First-principles data

crystal & symmetry & system & method & remark & result \\
\hline
Lu₂O₅Si & P2₁/c & As-on-Si substitution & r2SCAN with HSE06 band edges & - & transition level above valence band (+1/-1) 3.67 eV; transition level below conduction band (+1/-1) 2.68 eV \\
hexagonal TeZn & P6₃mc & I-on-Te substitution & r2SCAN+rVV10 with HSE06 band edges & - & transition level above valence band (+1/-1) 2.10 eV; transition level below conduction band (+1/-1) 0.25 eV \\
wurtzite GaN & P63mc & As on N's site next to B on Ga's site & HSE06 & As_N–B_Ga(+4) may not be converged & transition level above valence band (+4/+2) 0.23 eV; transition level below conduction band (+4/+2) 2.97 eV \\
barium yttrium tantalum oxide (Ba₂YTaO₆) & Fm3̄m & vacant O site & HSE06 & further charges may be stable; The perfect crystal gains by a distortion that a defect or a carrier set off in another calculation, so it is probably unstable at 0 K, and these numbers are for the undistorted form & transition level above valence band (+2/+1) 3.35 eV; transition level below conduction band (+2/+1) 1.61 eV; transition level above valence band (+1/0) 4.16 eV; transition level below conduction band (+1/0) 0.80 eV \\
MgZnSe2 & R3m & Mg vacancy & HSE06 & further charges may be stable & transition level above valence band (+2/0) 0.68 eV; transition level below conduction band (+2/0) 2.08 eV; transition level above valence band (0/-1) 1.09 eV; transition level below conduction band (0/-1) 1.67 eV; transition level above valence band (-1/-2) 1.21 eV; transition level below conduction band (-1/-2) 1.56 eV \\
magnesium mercury telluride (Mg₃HgTe₄) & P4̄3m & vacant Hg site & HSE06 & - & transition level above valence band (-1/-2) 0.86 eV; transition level below conduction band (-1/-2) 1.12 eV \\
AgInSSe & Cc & Mn-on-In substitution & HSE06 & - & transition level above valence band (0/-1) 0.25 eV; transition level below conduction band (0/-1) 0.97 eV \\
magnesium zinc tin arsenide (MgZnSn₂As₄) & I4̄ & Li-on-Zn substitution & DD-RSH-CAM & - & transition level above valence band (0/-1) 0.02 eV; transition level below conduction band (0/-1) 1.09 eV \\
BiGaO₆Te & P312 & vacant Bi site & r2SCAN with HSE06 band edges & - & transition level above valence band (-2/-3) 0.73 eV; transition level below conduction band (-2/-3) 2.86 eV \\
brannerite-type O₆V₂Zn & - & H in an interstitial position & r2SCAN with HSE06 band edges & - & transition level above valence band (+1/0) 2.43 eV; transition level below conduction band (+1/0) 1.39 eV \\
Ge & - & lattice vacancy & r²SCAN & - & transition level above valence band (0/-1) 0.11 eV; transition level above valence band (-1/-2) 0.24 eV; transition level above valence band (-2/-3) 0.46 eV; transition level above valence band (-3/-4) 0.59 eV \\
aluminum nitride (AlN) & - & Sb-on-Al substitution & HSE06 & further charges may be stable & transition level above valence band (+2/0) 3.24 eV; transition level below conduction band (+2/0) 2.36 eV; transition level above valence band (0/-2) 4.78 eV; transition level below conduction band (0/-2) 0.82 eV \\
calcium silver phosphide (CaAgP) & P6̄2m & O-on-P substitution, site 2d at 1/3 2/3 0.5 & HSE06 & - & transition level above valence band (+1/0) 0.15 eV; transition level below conduction band (+1/0) 0.00 eV \\
lithium tantalum oxide (Li₇TaO₆) & R3 & vacant Li site, site 9b at 0.02 0.73 0.56 & HSE06 & further charges may be stable & transition level above valence band (0/-1) 0.81 eV; transition level below conduction band (0/-1) 5.29 eV \\
RbZn2(BO3)Cl2 & R32 & O vacancy & DD-RSH-CAM & further charges may be stable & transition level above valence band (+2/0) 4.63 eV; transition level below conduction band (+2/0) 4.08 eV \\
zinc gallium oxide (ZnGa₂O₄) & Imma & interstitial O & HSE06 & further charges may be stable & transition level above valence band (0/-2) 2.75 eV; transition level below conduction band (0/-2) 0.62 eV \\
BaCaMgPSb & Cmc2₁ & vacant Sb site & HSE06 & further charges may be stable & transition level above valence band (+2/+1) 0.44 eV; transition level below conduction band (+2/+1) 0.86 eV; transition level above valence band (+1/0) 1.28 eV; transition level below conduction band (+1/0) 0.02 eV \\
Mg₂P₄SiSn & I4̄ & vacant P site & r2SCAN with HSE06 band edges & - & transition level above valence band (+3/+2) 0.07 eV; transition level below conduction band (+3/+2) 2.27 eV; transition level above valence band (+2/+1) 0.13 eV; transition level below conduction band (+2/+1) 2.21 eV; transition level above valence band (+1/0) 1.21 eV; transition level below conduction band (+1/0) 1.13 eV \\
calcium gallium sulfide (CaGa₂S₄) & Fddd & Ca-on-Ga antisite, site 32h at 0.09 0.3 0.25 & r2SCAN with HSE06 band edges & further charges may be stable & transition level above valence band (0/-1) 1.00 eV; transition level below conduction band (0/-1) 2.95 eV \\
N₆Zn & P2₁/c & O-on-N substitution, site 4e at 0.16 0.54 0.67 & DD-RSH-CAM & further charges may be stable & transition level above valence band (+1/-1) 2.98 eV; transition level below conduction band (+1/-1) 4.01 eV \\
La3ZnGaSe7 & P63 & Se vacancy, site 6c at 0.09 0.57 0.73 & r2SCAN+rVV10 with HSE06 band edges & further charges may be stable & transition level above valence band (+2/0) 0.91 eV; transition level below conduction band (+2/0) 1.54 eV \\
α-Al₂O₃ & - & Ti-on-Al substitution adjacent to a Zr-on-Al substitution & HSE06 & - & transition level above valence band (+2/+1) 3.59 eV; transition level below conduction band (+2/+1) 4.51 eV; transition level above valence band (+1/0) 5.04 eV; transition level below conduction band (+1/0) 3.06 eV; transition level above valence band (0/-1) 6.40 eV; transition level below conduction band (0/-1) 1.71 eV \\
rutile GeO2 & P42/mnm & N on O's site & HSE06 & N_O(+5) can rearrange into a lower defect; N_O(+5) may not be converged; the host may rearrange around N_O(+4); the host may rearrange around N_O(+5) & transition level above valence band (+5/+4) 0.22 eV; transition level below conduction band (+5/+4) 3.52 eV \\
Cu₂GeHgS₂Se₂ & C2 & N-on-Se substitution & r2SCAN with HSE06 band edges & - & transition level above valence band (0/-1) 0.02 eV; transition level below conduction band (0/-1) 0.74 eV \\
magnesium gallium oxide (MgGa₄O₇) & C2/c & Si-on-Ga substitution, site 8f at 0.15 0.08 0.83 & HSE06 & - & transition level above valence band (+1/0) 4.47 eV; transition level below conduction band (+1/0) 0.04 eV \\
Hf₃N₂O₃ & Cmcm & S-on-N substitution & DD-RSH-CAM & - & transition level above valence band (+1/-1) 4.14 eV; transition level below conduction band (+1/-1) 1.27 eV; transition level above valence band (-1/-2) 4.73 eV; transition level below conduction band (-1/-2) 0.68 eV; transition level above valence band (-2/-3) 4.99 eV; transition level below conduction band (-2/-3) 0.42 eV \\
Ruddlesden-Popper Ca₃O₇Ti₂ & - & Ti-on-Ca antisite, site 8b at 0.19 0.24 0.08 & HSE06 & further charges may be stable & transition level above valence band (+2/+1) 3.95 eV; transition level below conduction band (+2/+1) 0.11 eV \\
SrCa2Se3 & P-3m1 & interstitial H & r2SCAN+rVV10 with HSE06 band edges & - & transition level above valence band (+1/-1) 1.56 eV; transition level below conduction band (+1/-1) 1.41 eV \\
mercury beryllium sulfide (HgBeS₂) & I4̄2d & S-on-Hg antisite & r2SCAN with HSE06 band edges & - & transition level above valence band (+2/+1) 0.17 eV; transition level below conduction band (+2/+1) 2.33 eV; transition level above valence band (+1/0) 0.65 eV; transition level below conduction band (+1/0) 1.84 eV; transition level above valence band (0/-1) 1.73 eV; transition level below conduction band (0/-1) 0.77 eV \\
cadmium zinc oxide (CdZnO₂) & Pna2₁ & Pr-on-Cd substitution & r2SCAN with HSE06 band edges & Its formation energy is below zero at every Fermi level, so either the crystal takes up this defect in bulk, or a competing phase that would limit it isn't listed; 4f levels left out & transition level above valence band (+1/0) 1.58 eV; transition level below conduction band (+1/0) 0.02 eV \\
hafnium zirconium oxide (HfZrO₄) & Pc & La-on-Hf substitution adjacent to a Ta-on-Hf substitution, an ordered alloy & r²SCAN & the host may rearrange around La_Hf–Ta_Hf(+2) & transition level above valence band (+2/+1) -0.14 eV \\
kesterite Ag₂SnTe₄Zn & - & N-on-Te substitution & HSE06 & - & transition level above valence band (0/-1) 0.04 eV; transition level below conduction band (0/-1) 0.84 eV \\